DFT results

r2SCAN with HSE06 band edges predicts that Al on Mg's site in Mg2Pt3O8 (C2/m) (in equilibrium with the phases into which the crystal would decompose) has a formation energy with Fermi level in mid gap of 1.96 eV.
r2SCAN predicts that a (112̄6) slab of ordered Mg₀.₅Hg₀.₅O (R3̄m, no. 166) (O-terminated, with MgHg beneath, from the bulk band edges) has an electron affinity of 4.64 eV.
r2SCAN+rVV10 gives a (100) slab of InP (indium phosphide) (terminated by a half layer of In, with P beneath) a surface energy of 1.09 J/m². Experimentally, InP (F-43m) has a surface energy of 0.86 J/m² (single crystal, (110) face, indentation bend fracture).
r2SCAN predicts that a (100) slab of TbCu₄Ag intermetallic (F4̄3m, no. 216) (terminated by a half layer of Ag, with 2 Cu beneath) has an outer atoms move out from slab middle (Ag) of -0.25 Å.
r2SCAN predicts that a neutral aluminum vacancy in ScAl₃ (scandium trialuminide) (R3̄m, no. 166) (Al-rich environment, lattice site 18h, frac. coords 0.16 0.84 0.56) has a unrelaxed formation energy of 1.59 eV and a change of net moment of 0.0 μB.
r2SCAN predicts that a (001) slab of Y₂FeGaC (yttrium iron gallium carbide) (P4/mmm, no. 123) (terminated by a half layer of FeGa, with Y₂C beneath) has a surface energy of 1.71 J/m².
r2SCAN predicts that a (110) slab of TmN (thulium nitride) (Fm3̄m, no. 225) (TmN-terminated, with TmN beneath) has an outer atoms move out from slab middle (Tm) of -0.10 Å and an outer atoms move out from slab middle (N) of -0.16 Å.
r2SCAN gives a (210) slab of YbAu intermetallic (Pnma, no. 62) (Au-terminated, with Yb beneath) an outer atoms move out from slab middle (Au) of -0.12 Å.
r2SCAN predicts that a (101̄0) slab of SrScSi₄N₇ (P6₃mc, no. 186) (N-terminated, with SrSi (out of SrScSi), 2 N, Sc (out of SrScSi), 2 Si, 2 N and Si₂N₃ beneath) has a computed gap at face of 2.86 eV.
r2SCAN+rVV10 with HSE06 band edges gives BaHgSe2 (Pmc21) a p type limit above valence band of 0.04 eV and a n type limit below conduction band of 0.00 eV.
PBE0 predicts that substitutional lanthanum on the zirconium site adjacent to substitutional calcium on the zirconium site in monoclinic zirconia (remark: the host may rearrange around Ca_Zr–La_Zr(-1); the host may rearrange around Ca_Zr(0)) has a binding energy (positive if they attract) (Ca_Zr(0) + La_Zr(-1) → Ca_Zr–La_Zr(-1)) of 0.73 eV.
r2SCAN+rVV10 gives tetragonal LaBiOS₂ an energy above hull of 0.0 meV/atom, a cohesive energy of 5.14 eV/atom, a density of 6.26 g/cm³ and a formation energy with spin-orbit coupling of -1.926 eV/atom.